r²SCAN gives rutile-type ZrO2 a lowest zone-center optical phonon frequency (negative if imaginary) of 117.4 1/cm, a one-third of the trace of the high-frequency dielectric tensor of 4.670, a polarization-averaged long-wavelength refractive index of 2.161 and a double refraction (ne − no) of 0.130. When ZrO2 (baddeleyite, P21/c) is measured, the size of the birefringence is 0.07 (greatest minus least index). When ZrO2 (phase not stated) is measured, the electronic permittivity is 4.8 (refractive index squared) and the refractive index is 2.1 (at 633 nm).
EAM (force field) gives AgZr2 intermetallic in I4/mmm, #139 (remark: doubtful: it relaxed to a cell whose proportions differ from the given one's by over 8%) a lowest zone-center optical phonon frequency (negative if imaginary) of 143.0 1/cm.
LDA+U gives ordered Mg0.5Zn0.5O in P4/mmm, #123 (under biaxial strain of +3% in the (001) plane) a lowest zone-center optical phonon frequency (negative if imaginary) of 161.6 1/cm.
PET-OMAD-S (machine-learned potential) predicts that B2 AlRu in Pm-3m, #221 (-4.5% uniaxial deformation along [001], cell otherwise fixed) has a lowest zone-center optical phonon frequency (negative if imaginary) of 340.4 1/cm.
vdW-DF2 gives Ti2GeO6 in C2 a lowest zone-center optical phonon frequency (negative if imaginary) of 94.70 1/cm.
MACE-MPA-0+D3(BJ) (machine-learned potential) predicts that ordered Sn0.5Ge2Si0.5N4 in Pm, #6 has a lowest zone-center optical phonon frequency (negative if imaginary) of 79.71 1/cm.
SevenNet-l3i5 (machine-learned potential) predicts that RuCo3GeSi3 in R3, #146 has a lowest zone-center optical phonon frequency (negative if imaginary) of 128.0 1/cm.
PET-OMat-S (machine-learned potential) gives Cu2SbBi in P-6m2, #187 a lowest zone-center optical phonon frequency (negative if imaginary) of 60.89 1/cm.